Computed values

We ran HSE06 on an orthorhombic GaMg2Ca3(010) slab (Cmmm, no. 65) (d_slab = 16.1 Å) and found that its computed band gap is 0.00 eV.